Simulation summary

Crystal & Space group & System & Method & Remark & Result \\
\hline
La$_{4}$N$_{2}$Te$_{2}$Se & #12 & conduction-band electrons & HSE06 + SOC & - & Seebeck coefficient at 600 K (doping 1e+18 per cm³) -635 μV/K; Seebeck coefficient at 600 K (doping 1e+19 per cm³) -436 μV/K; Seebeck coefficient at 600 K (doping 1e+20 per cm³) -240 μV/K; Seebeck coefficient at 600 K (doping 1e+21 per cm³) -58 μV/K \\
BaPt$_{2}$Al$_{5}$ & #71 & - & PBEsol + SOC & - & plasma energy 4.5 eV; root mean square Fermi speed 0.67 ×10⁶ m/s; states of both spins at Fermi level 0.33 per eV per atom; electron phonon coupling lambda 0.40; transport electron phonon coupling 0.39; phonon energy below which half of the transport coupling lies 15 meV \\
TaW & #227 & - & r²SCAN & - & resistivity at 300 K 7.1 μΩ cm \\
ordered Mg$_{0.5}$Hg$_{0.5}$S & #8 & free holes & r2SCAN + SOC & - & Seebeck coefficient at 900 K (doping 1e+18 per cm³) 734 μV/K; Seebeck coefficient at 900 K (doping 1e+19 per cm³) 536 μV/K; Seebeck coefficient at 900 K (doping 1e+20 per cm³) 341 μV/K; Seebeck coefficient at 900 K (doping 1e+21 per cm³) 169 μV/K \\
AgGa5S8 & P-42m & - & r²SCAN & - & electronic permittivity 5.63; ionic permittivity 3.19; refractive index 2.37; birefringence 0.003; reflectance below the gap 0.166; electronic polarisability 44.3 Å³ per formula unit \\
BiTeSe$_{3}$ & #11 & - & r2SCAN+rVV10 & has imaginary modes & most imaginary phonon frequency -80 cm-1; highest phonon frequency 240 cm-1 \\
Ti5CuSb3 & P63/mcm & - & r²SCAN & - & mean on site force constant (Ti) 139 N/m; mean on site force constant (Cu) 79 N/m; mean on site force constant (Sb) 171 N/m \\
glaserite K$_{1.5}$Na$_{0.5}$SO$_{4}$ & - & free holes & HSE06 + SOC & The holes are so heavy that they may hop rather than move in bands, which the calculation assumes & Seebeck coefficient at 900 K (doping 1e+18 per cm³) 887 μV/K; Seebeck coefficient at 900 K (doping 1e+19 per cm³) 688 μV/K; Seebeck coefficient at 900 K (doping 1e+20 per cm³) 490 μV/K; Seebeck coefficient at 900 K (doping 1e+21 per cm³) 291 μV/K \\